{"compound": "Ca3Y3ScS8", "space_group": "R-3m", "method": "r2SCAN", "Drude plasma frequency [eV]": 3.32, "rms electron group velocity at EF [×10⁵ m/s]": 6.15, "product of resistivity and mean free path [×10⁻¹⁶ Ω m²]": 27.9, "lowest plasma frequency ωp [eV]": 3.09, "Drude plasma energy (maximum over directions) [eV]": 3.43, "product of bulk resistivity and mean free path (ρ0λ) along the optimal axis [×10⁻¹⁶ Ω m²]": 27.0}
{"compound": "Yb4Ni10Ga21", "space_group": "C2/m", "method": "r2SCAN", "Drude plasma frequency [eV]": 3.42, "rms electron group velocity at EF [×10⁵ m/s]": 3.91, "product of resistivity and mean free path [×10⁻¹⁶ Ω m²]": 17.4, "lowest plasma frequency ωp [eV]": 1.71, "Drude plasma energy (maximum over directions) [eV]": 5.31, "product of bulk resistivity and mean free path (ρ0λ) along the optimal axis [×10⁻¹⁶ Ω m²]": 7.52}
{"compound": "Sr2NiAg", "space_group": "Amm2", "method": "r2SCAN", "Drude plasma frequency [eV]": 3.55, "rms electron group velocity at EF [×10⁵ m/s]": 5.15, "product of resistivity and mean free path [×10⁻¹⁶ Ω m²]": 21.7, "lowest plasma frequency ωp [eV]": 2.73, "Drude plasma energy (maximum over directions) [eV]": 4.40, "product of bulk resistivity and mean free path (ρ0λ) along the optimal axis [×10⁻¹⁶ Ω m²]": 14.5}
{"compound": "Ca3AgBi3", "space_group": "C2/m", "method": "r2SCAN+rVV10", "Drude plasma frequency [eV]": 2.01, "rms electron group velocity at EF [×10⁵ m/s]": 7.27, "product of resistivity and mean free path [×10⁻¹⁶ Ω m²]": 93.5, "lowest plasma frequency ωp [eV]": 0.94, "Drude plasma energy (maximum over directions) [eV]": 2.86, "product of bulk resistivity and mean free path (ρ0λ) along the optimal axis [×10⁻¹⁶ Ω m²]": 47.9}
{"compound": "La3Co2Sn4", "space_group": "C2/m", "method": "r2SCAN", "Drude plasma frequency [eV]": 1.89, "rms electron group velocity at EF [×10⁵ m/s]": 2.66, "product of resistivity and mean free path [×10⁻¹⁶ Ω m²]": 39.5, "lowest plasma frequency ωp [eV]": 1.68, "Drude plasma energy (maximum over directions) [eV]": 2.03, "product of bulk resistivity and mean free path (ρ0λ) along the optimal axis [×10⁻¹⁶ Ω m²]": 33.6}
{"compound": "Hf5Mn4Al", "space_group": "P4/mmm", "method": "r2SCAN", "Drude plasma frequency [eV]": 2.63, "rms electron group velocity at EF [×10⁵ m/s]": 2.56, "product of resistivity and mean free path [×10⁻¹⁶ Ω m²]": 19.6, "lowest plasma frequency ωp [eV]": 0.95, "Drude plasma energy (maximum over directions) [eV]": 3.15, "product of bulk resistivity and mean free path (ρ0λ) along the optimal axis [×10⁻¹⁶ Ω m²]": 13.9}
{"compound": "Ti5Ni7", "space_group": "P-3m1", "method": "r2SCAN", "Drude plasma frequency [eV]": 2.07, "rms electron group velocity at EF [×10⁵ m/s]": 1.63, "product of resistivity and mean free path [×10⁻¹⁶ Ω m²]": 20.9, "lowest plasma frequency ωp [eV]": 1.89, "Drude plasma energy (maximum over directions) [eV]": 2.15, "product of bulk resistivity and mean free path (ρ0λ) along the optimal axis [×10⁻¹⁶ Ω m²]": 19.7}
{"compound": "Au5Si", "space_group": "P1", "method": "r2SCAN", "Drude plasma frequency [eV]": 4.59, "rms electron group velocity at EF [×10⁵ m/s]": 8.04, "product of resistivity and mean free path [×10⁻¹⁶ Ω m²]": 20.2, "lowest plasma frequency ωp [eV]": 3.91, "Drude plasma energy (maximum over directions) [eV]": 5.13, "product of bulk resistivity and mean free path (ρ0λ) along the optimal axis [×10⁻¹⁶ Ω m²]": 17.1}
{"compound": "SrPtGe", "space_group": "P213", "method": "r2SCAN", "Drude plasma frequency [eV]": 2.75, "rms electron group velocity at EF [×10⁵ m/s]": 6.23, "product of resistivity and mean free path [×10⁻¹⁶ Ω m²]": 41.0}
{"compound": "NaCl-type ThP", "method": "r2SCAN", "Drude plasma frequency [eV]": 5.68, "rms electron group velocity at EF [×10⁵ m/s]": 6.97, "product of resistivity and mean free path [×10⁻¹⁶ Ω m²]": 11.4}
{"compound": "Y2TiIr2", "space_group": "C2/c", "method": "r2SCAN", "Drude plasma frequency [eV]": 2.33, "rms electron group velocity at EF [×10⁵ m/s]": 2.22, "product of resistivity and mean free path [×10⁻¹⁶ Ω m²]": 21.6, "lowest plasma frequency ωp [eV]": 2.08, "Drude plasma energy (maximum over directions) [eV]": 2.73, "product of bulk resistivity and mean free path (ρ0λ) along the optimal axis [×10⁻¹⁶ Ω m²]": 16.1}
{"compound": "CaNi5In7", "space_group": "Imm2", "method": "r2SCAN", "Drude plasma frequency [eV]": 3.31, "rms electron group velocity at EF [×10⁵ m/s]": 3.54, "product of resistivity and mean free path [×10⁻¹⁶ Ω m²]": 17.9, "lowest plasma frequency ωp [eV]": 2.95, "Drude plasma energy (maximum over directions) [eV]": 3.66, "product of bulk resistivity and mean free path (ρ0λ) along the optimal axis [×10⁻¹⁶ Ω m²]": 16.4}